Calculations on amorphous Zr41Si11N48 with r2SCAN (remark: not checked against measurements; a learned potential made the glass; so fast a quench may leave fewer than a real film has) yield a mean number of N neighbors of a Si atom (within 2.2 Å) of 1.2.